Zr in place of one Ti atom 1.3 Å below the Al-terminated γ-TiAl(110) surface, indices of the four-atom cell by rev-vdW-DF2 (remark: this method missed its lab check on pure metals) → Zr_Ti defect formation energy with chemical potentials from solid Zr and solid Ti 0.00 eV, seg. energy (ref. like site at depth 4.2 Å, negative favors this site) -0.08 eV
hexagonal La₂O₃(0001) hydroxylated to 10.0 OH groups per nm², band of the O-H stretch of weakly hydrogen-bonded OH bonded to three La (the higher in wavenumber of 2 such; one mode per cell) at the reacting site after the step O-HfCl3* + H2O → O-HfCl2(OH)* + HCl (earlier: HfCl4 binds at O-H and loses Cl as HCl), 1.2 nm² surface cell by rev-vdW-DF2 (remark: not checked against measurements; one of several forms of this termination; the product may have lower forms) → infrared intensity per cell for polarization perpendicular to the surface 13 km/mol
Ir(111) with no preadsorbed species, band of the symmetric C-H stretch of CH3 bonded to N (5 modes per cell) at the reacting site after the step Hf(NMe2)4 → Hf(NMe2)3* + NMe2*, 1.0 nm² surface cell by rev-vdW-DF2 (remark: not checked against measurements; the product may have lower forms) → infrared intensity per cell for polarization perpendicular to the surface 90 km/mol
amorphous mixed oxide of indium, gallium and zinc in the atomic proportions 1:4:1, Ga atom (bonded to 4 O; 2.80 Å from the defect) at interstitial H (charge -1; as a hydroxyl; nearest metals Ga at 2.5 Å, Ga at 2.6 Å, In at 2.8 Å, Ga at 2.8 Å and Ga at 3.6 Å) by r2SCAN (remark: not checked against measurements; a learned potential made the glass; metals trap two of the electrons, and in HSE06 such forms are almost never as stable as charge +1; without the cell's charged background, about 0.2 eV higher per unit of positive charge; with the core hole its sign may differ) → initial-state contribution to the Ga 1s binding energy shift from the average over Ga atoms in the defect-free film -0.04 eV, change in the atom's initial-state Ga 1s binding energy on introducing the defect -0.12 eV